First-principles data

formula & symmetry & case & theory & remark & result \\
\hline
orthorhombic Ca2Pt3AlSi4 & #21 & - & HSE06 & - & density of states within about 0.4 eV of the Fermi energy 0.286 states/eV per atom \\
monoclinic SrCu3 & #12 & La_Sr center (20-fold site), 1 in every 9 substituted & HSEsol & - & density of states within about 0.4 eV of the Fermi energy 0.374 states/eV per atom \\
Ba4AgZn & P4/mmm & - & rMS-RPBEl & - & density of states within about 0.4 eV of the Fermi energy 1.015 states/eV per atom \\
ZrPdAs & P31m & Al substituting for As (next to 3 Pd and 6 Zr), 1 in 9 & rVV10 & doubtful: the average over energy may be far from the value at the Fermi level itself, and can even change the other way & density of states within about 0.4 eV of the Fermi energy 0.578 states/eV per atom \\
cubic Laves phase TiCo2 & - & In_Co center, 1 in every 16 substituted & PBEsol & - & density of states within about 0.4 eV of the Fermi energy 1.407 states/eV per atom; spin polarisation in the vicinity of the Fermi level -3.35 %; net magnetic moment of the simulation cell (spin only) 1.246 Bohr magnetons; maximum site-projected spin moment 0.144 Bohr magnetons \\
hexagonal Zr5AgSn3 & #193 & Au_Ag center, 1 in every 4 substituted & OFR2 & - & density of states within about 0.4 eV of the Fermi energy 0.750 states/eV per atom \\
orthorhombic Ta2Rh3 & #43 & neutral O_i center, supercell of 30 atoms & PBEsol & - & density of states within about 0.4 eV of the Fermi energy 0.633 states/eV per atom \\
MgRh6Si4 & P-6m2 & neutral Rh vacancy (4-fold site), 33-atom cell & mBEEF & - & density of states within about 0.4 eV of the Fermi energy 0.339 states/eV per atom \\
tetragonal Hf3Si2 & #127 & In_Si center, 1 in every 12 substituted & r2SCAN & - & density of states within about 0.4 eV of the Fermi energy 0.622 states/eV per atom \\
B8 aluminium phosphide & - & - & vdW-DF3-opt2 & - & density of states within about 0.4 eV of the Fermi energy 0.184 states/eV per atom \\
hexagonal ScHfPt4In2 & #187 & - & rev-vdW-DF2 & - & density of states within about 0.4 eV of the Fermi energy 0.513 states/eV per atom \\
hexagonal LaY2In6 & #191 & neutral v_Y center, supercell of 27 atoms & PBEsol & - & density of states within about 0.4 eV of the Fermi energy 0.580 states/eV per atom \\
hexagonal HfCo2Ga & #194 & neutral v_Co center, supercell of 32 atoms & PBEsol & - & density of states within about 0.4 eV of the Fermi energy 1.078 states/eV per atom; spin polarisation in the vicinity of the Fermi level -0.95 %; net magnetic moment of the simulation cell (spin only) 0.299 Bohr magnetons; maximum site-projected spin moment 0.443 Bohr magnetons \\
Sc4InGa & Amm2 & - & r2SCAN & - & density of states within about 0.4 eV of the Fermi energy 1.114 states/eV per atom \\
C49 titanium disilicide & - & - & r2SCAN+D3(BJ) & - & density of states within about 0.4 eV of the Fermi energy 0.257 states/eV per atom \\
tetragonal Y2Ge2Bi & #127 & Sn_Bi center, 1 in every 6 substituted & r2SCAN+SOC & - & density of states within about 0.4 eV of the Fermi energy 0.473 states/eV per atom \\
trigonal barium disilicide & #164 & - & PBEsol & - & density of states within about 0.4 eV of the Fermi energy 0.341 states/eV per atom; VRH shear modulus G 40.81 GPa; polycrystalline Young's modulus (Hill) 98.38 GPa; C11 123.3 GPa; C12 34.79 GPa; C13 30.52 GPa \\
hexagonal WMo4N5 & #187 & O_N center (site 3 of 3), 1 in every 20 substituted & PBEsol & - & density of states within about 0.4 eV of the Fermi energy 0.547 states/eV per atom \\
orthorhombic Ag2Cu3 & #69 & - & PBEsol & - & density of states within about 0.4 eV of the Fermi energy 0.277 states/eV per atom \\
tetragonal SrYGa4 & #119 & Sc_Sr center, 1 in every 5 substituted & HISS & - & density of states within about 0.4 eV of the Fermi energy 0.392 states/eV per atom \\
monoclinic RhMnNi2Se8 & #12 & - & rVV10 & not the ground state & density of states within about 0.4 eV of the Fermi energy 0.486 states/eV per atom; spin polarisation in the vicinity of the Fermi level -7.07 %; VRH shear modulus G 21.74 GPa; polycrystalline Young's modulus (Hill) 57.51 GPa; highest phonon frequency at q = 0 for the cell used in the calculation 251.0 cm⁻¹; maximum site-projected spin moment 2.865 Bohr magnetons \\
orthorhombic Cr16Si2Al9 & #42 & two solute atoms far from each other & GAM & - & density of states within about 0.4 eV of the Fermi energy 0.843 states/eV per atom \\
1T-niobium disulphide & #164 & Ru_Nb center, 1 in every 9 substituted & HSE06+D3(BJ) & - & density of states within about 0.4 eV of the Fermi energy 0.308 states/eV per atom \\
rhombohedral MgYSc4Se8 & #160 & neutral v_Se center (next to 4 Sc), supercell of 28 atoms & LAK & - & density of states within about 0.4 eV of the Fermi energy 0.601 states/eV per atom \\
Cu3Au-type PdCu3 & - & vanadium substitutional on copper, 1 in every 24 substituted & r2SCAN-L & - & density of states within about 0.4 eV of the Fermi energy 0.385 states/eV per atom; spin polarisation in the vicinity of the Fermi level 16.10 %; net magnetic moment of the simulation cell (spin only) 1.192 Bohr magnetons; maximum site-projected spin moment 1.197 Bohr magnetons \\
trigonal Sn2S3Te & #156 & - & r2SCAN+D3(BJ) & - & density of states within about 0.4 eV of the Fermi energy 0.196 states/eV per atom \\
hexagonal TiCrC2 & #194 & neutral v_Cr center, supercell of 32 atoms & LAK & - & density of states within about 0.4 eV of the Fermi energy 0.381 states/eV per atom \\
orthorhombic CaPdSnGe & #36 & - & PBEsol & - & density of states within about 0.4 eV of the Fermi energy 0.357 states/eV per atom; CaPdSn2–CaPdGe2 mixing energy (Cmcm endmembers as reference) 13.18 meV atom⁻¹ \\
monoclinic copper germanium telluride & #8 & Ir_Ge center, 1 in every 5 substituted & r2SCAN+SOC & - & density of states within about 0.4 eV of the Fermi energy 0.277 states/eV per atom \\
monoclinic Y3Mn2Ge7 & #10 & - & HISS & - & density of states within about 0.4 eV of the Fermi energy 0.409 states/eV per atom \\
In3Ga3N5As & Cm & - & WC & - & density of states within about 0.4 eV of the Fermi energy 0.080 states/eV per atom \\
monoclinic Fe13Si2 & #12 & - & TASK & - & density of states within about 0.4 eV of the Fermi energy 0.527 states/eV per atom; spin polarisation in the vicinity of the Fermi level -40.77 %; maximum site-projected spin moment 2.640 Bohr magnetons \\